{"formula": "orthorhombic Ga₄AlP₄As", "sg": "Imm2, #44", "case": "+1.6% biaxial strain in the (001) plane", "xc": "GGA-PBEsol", "longest distance from Al to its first shell of neighbours [Å]": 2.439, "strain normal to the (001) plane [%]": -1.490}
{"formula": "Sr3Hf3Al16", "sg": "C2/m", "case": "-1% biaxial strain in the (001) plane", "xc": "GGA-PBE", "longest distance from Al to its first shell of neighbours [Å]": 3.342, "strain normal to the (001) plane [%]": 1.271}
{"formula": "orthorhombic TiCoIrAl intermetallic", "sg": "Pmmm, #47", "xc": "GGA-PBE", "longest distance from Al to its first shell of neighbours [Å]": 2.868}
{"formula": "monoclinic gallium aluminum nitride (Ga₅AlN₆)", "sg": "Cm, #8", "case": "-2.4% biaxial strain in the (001) plane", "xc": "GGA-PBE", "longest distance from Al to its first shell of neighbours [Å]": 1.909, "strain normal to the (001) plane [%]": 1.107}
{"formula": "monoclinic cadmium aluminum oxide (CdAl₄O₇)", "sg": "C2/c, #15", "case": "-1.2% uniaxial strain along [100]", "xc": "r²SCAN", "longest distance from Al to its first shell of neighbours [Å]": 1.797, "mean transverse strain [%]": 0.367}
{"formula": "monoclinic ScInCd₂Al₂O₈", "sg": "Pm, #6", "case": "at 3 GPa", "xc": "GGA-PBE", "longest distance from Al to its first shell of neighbours [Å]": 1.930, "change in volume [%]": -1.927}
{"formula": "monoclinic lanthanum copper aluminum oxide (La₄CuAlO₈)", "sg": "C2/m, #12", "case": "+2.4% biaxial strain in the (010) plane", "xc": "GGA-PBEsol", "longest distance from Al to its first shell of neighbours [Å]": 1.836, "strain normal to the (010) plane [%]": -1.938}
{"formula": "orthorhombic La₂AlInGeSi", "sg": "Imm2, #44", "case": "+1.5% uniaxial strain along [100]", "xc": "GGA-PBEsol", "longest distance from Al to its first shell of neighbours [Å]": 2.448, "mean transverse strain [%]": -0.447}
{"formula": "orthorhombic Ta₄NiAl₁₁ intermetallic", "sg": "C222, #21", "case": "+1% biaxial strain in the (001) plane", "xc": "LDA", "longest distance from Al to its first shell of neighbours [Å]": 2.914, "strain normal to the (001) plane [%]": -0.300}
{"formula": "orthorhombic lanthanum indium aluminum antimonide (La₂InAl₂Sb)", "sg": "Imm2, #44", "xc": "GGA-PBEsol", "longest distance from Al to its first shell of neighbours [Å]": 2.637}
{"formula": "monoclinic scandium indium aluminum nitride (ScIn₄AlN₆)", "sg": "Cm, #8", "case": "-1% uniaxial strain along [100]", "xc": "GGA-PBE", "longest distance from Al to its first shell of neighbours [Å]": 2.007, "mean transverse strain [%]": 0.310}
{"formula": "monoclinic sodium aluminum phosphide (Na₃AlP₂)", "sg": "C2/c, #15", "case": "-1.5% biaxial strain in the (001) plane", "xc": "r²SCAN", "longest distance from Al to its first shell of neighbours [Å]": 2.403, "strain normal to the (001) plane [%]": 1.068}
{"formula": "GaAl3N4", "sg": "Cm", "case": "+1.2% biaxial strain in the (001) plane", "xc": "GGA-PBEsol", "longest distance from Al to its first shell of neighbours [Å]": 1.922, "strain normal to the (001) plane [%]": -0.862}
{"formula": "orthorhombic TaCoAl intermetallic", "sg": "Cmmm, #65", "case": "at 3 GPa", "xc": "GGA-PBEsol", "longest distance from Al to its first shell of neighbours [Å]": 2.736, "change in volume [%]": -1.528}
{"formula": "Ga5AlSb6", "sg": "C222", "case": "-3% biaxial strain in the (001) plane", "xc": "GGA-PBE", "longest distance from Al to its first shell of neighbours [Å]": 2.667, "strain normal to the (001) plane [%]": 2.492}
{"formula": "CuCo2AlO4", "sg": "C2/m", "case": "-1.5% biaxial strain in the (001) plane", "xc": "GGA-PBEsol", "longest distance from Al to its first shell of neighbours [Å]": 1.842, "strain normal to the (001) plane [%]": 1.571}
{"formula": "monoclinic indium aluminum oxide (InAlO₃)", "sg": "Cm, #8", "case": "+1.6% biaxial strain in the (010) plane", "xc": "GGA-PBEsol", "longest distance from Al to its first shell of neighbours [Å]": 2.046, "strain normal to the (010) plane [%]": -0.755}
{"formula": "monoclinic gallium aluminum oxide (GaAlO₃)", "sg": "Cm, #8", "case": "+2.25% biaxial strain in the (001) plane", "xc": "GGA-PBEsol", "longest distance from Al to its first shell of neighbours [Å]": 2.037, "strain normal to the (001) plane [%]": -1.212}
{"formula": "orthorhombic magnesium indium aluminum oxide (MgInAlO₄)", "sg": "Imma, #74", "case": "-0.75% biaxial strain in the (001) plane", "xc": "r²SCAN", "longest distance from Al to its first shell of neighbours [Å]": 1.978, "strain normal to the (001) plane [%]": 0.723}
{"formula": "Al4PSb2As", "sg": "Pmm2", "case": "at 2 GPa", "xc": "GGA-PBEsol", "longest distance from Al to its first shell of neighbours [Å]": 2.605, "change in volume [%]": -2.874}
{"formula": "Ga3Al3N4P2", "sg": "Cm", "case": "-2.4% biaxial strain in the (001) plane", "xc": "GGA-PBEsol", "longest distance from Al to its first shell of neighbours [Å]": 1.972, "strain normal to the (001) plane [%]": 2.048}
{"formula": "LaYAl2O6", "sg": "Imm2", "xc": "GGA-PBEsol", "longest distance from Al to its first shell of neighbours [Å]": 1.923}
{"formula": "orthorhombic Co₂NiAgAl₄ intermetallic", "sg": "Pmmm, #47", "case": "-0.5% uniaxial strain along [100]", "xc": "GGA-PBEsol", "longest distance from Al to its first shell of neighbours [Å]": 3.043, "mean transverse strain [%]": 0.197}
{"formula": "Ta3Al5", "sg": "Pmmm", "case": "+1% biaxial strain in the (001) plane", "xc": "GGA-PBE", "longest distance from Al to its first shell of neighbours [Å]": 3.008, "strain normal to the (001) plane [%]": -0.926}
{"formula": "monoclinic InGaAl₂SbAs₃", "sg": "Pm, #6", "case": "at 1 GPa", "xc": "GGA-PBEsol", "longest distance from Al to its first shell of neighbours [Å]": 2.586, "change in volume [%]": -1.554}
{"formula": "monoclinic YInGa₂Al₂P₆", "sg": "Cm, #8", "case": "-0.8% biaxial strain in the (010) plane", "xc": "GGA-PBEsol", "longest distance from Al to its first shell of neighbours [Å]": 2.455, "strain normal to the (010) plane [%]": 0.621}
{"formula": "orthorhombic Al₄P₂AsSb", "sg": "Pmm2, #25", "case": "+1.5% uniaxial strain along [100]", "xc": "GGA-PBE", "longest distance from Al to its first shell of neighbours [Å]": 2.641, "mean transverse strain [%]": -0.369}
{"formula": "orthorhombic WMo₂Al intermetallic", "sg": "Ama2, #40", "xc": "r²SCAN", "longest distance from Al to its first shell of neighbours [Å]": 2.781}
{"formula": "Co2Au2In3Al3", "sg": "Pm", "case": "+2.4% biaxial strain in the (001) plane", "xc": "GGA-PBE", "remark": "doubtful", "longest distance from Al to its first shell of neighbours [Å]": 3.009}
{"formula": "orthorhombic Ir₂NiCuAl₄ intermetallic", "sg": "Cmmm, #65", "case": "+1.2% uniaxial strain along [010]", "xc": "GGA-PBEsol", "longest distance from Al to its first shell of neighbours [Å]": 3.088, "mean transverse strain [%]": -0.440}
{"formula": "monoclinic Ti₃Co₂Al₂ intermetallic", "sg": "C2/m, #12", "case": "-1.5% biaxial strain in the (001) plane", "xc": "GGA-PBEsol", "longest distance from Al to its first shell of neighbours [Å]": 3.113, "strain normal to the (001) plane [%]": 2.006}
{"formula": "AgCuAl", "sg": "C2/m", "case": "+3% biaxial strain in the (001) plane", "xc": "r²SCAN", "longest distance from Al to its first shell of neighbours [Å]": 3.101, "strain normal to the (001) plane [%]": -5.657}